Simulation summary

At the GW (G0W0@r2SCAN) level, Zn2FeAl3O8 in R-3m shows a theoretical smallest direct gap of 3.97 eV, a bandgap calculated with spin–orbit coupling (SOC) of 3.95 eV, a renormalisation factor Z at the valence-band maximum of 0.72 and a quasiparticle residue at the bottom of the conduction band of 0.68. According to HSE06, BiGaO3 in R-3 has a theoretical smallest direct gap of 4.23 eV, a bandgap calculated with spin–orbit coupling (SOC) of 4.03 eV and a theoretical direct band gap with SOC of 4.09 eV. According to HSE06, rhombohedral SrCrCmZrO6 in R3m has a theoretical smallest direct gap of 4.73 eV and a bandgap calculated with spin–orbit coupling (SOC) of 4.30 eV. At the HSE06 level, monoclinic Ag2Hg7P8Br6 in C2/m shows a theoretical smallest direct gap of 1.64 eV, a bandgap calculated with spin–orbit coupling (SOC) of 1.54 eV and a theoretical direct band gap with SOC of 1.63 eV. According to HSE06, Cs2RhVS4 in Fddd has a theoretical smallest direct gap of 1.49 eV. At the GW (G0W0@r2SCAN) level, orthorhombic Be2PN3 in Cmc21 shows a theoretical smallest direct gap of 7.33 eV, a renormalisation factor Z at the valence-band maximum of 0.81 and a quasiparticle residue at the bottom of the conduction band of 0.85. According to HSE06, Na2SnSe3 in P21/c has a theoretical smallest direct gap of 2.30 eV, a bandgap calculated with spin–orbit coupling (SOC) of 2.23 eV and a theoretical direct band gap with SOC of 2.23 eV. At the HSE06 level, monoclinic Cs3HIBr in P21/m shows a theoretical smallest direct gap of 4.07 eV, a bandgap calculated with spin–orbit coupling (SOC) of 3.81 eV and a theoretical direct band gap with SOC of 4.06 eV. According to HSE06, tetragonal AuInSe2 in I-42m has a theoretical smallest direct gap of 2.72 eV, a bandgap calculated with spin–orbit coupling (SOC) of 2.22 eV and a theoretical direct band gap with SOC of 2.70 eV. According to GW (G0W0@r2SCAN), trigonal Sr3MgNb2O9 in P-3m1 has a theoretical smallest direct gap of 5.06 eV, a renormalisation factor Z at the valence-band maximum of 0.76, a quasiparticle residue at the bottom of the conduction band of 0.80, a bandgap calculated with spin–orbit coupling (SOC) of 4.82 eV and a theoretical direct band gap with SOC of 5.04 eV. At the HSE06 level, triclinic Tl4Nb2S11 in P-1 shows a theoretical smallest direct gap of 1.89 eV, a bandgap calculated with spin–orbit coupling (SOC) of 1.80 eV and a theoretical direct band gap with SOC of 1.86 eV. According to HSE06, Ca4Mn2Al2O11 in Fmmm has a theoretical smallest direct gap of 1.07 eV.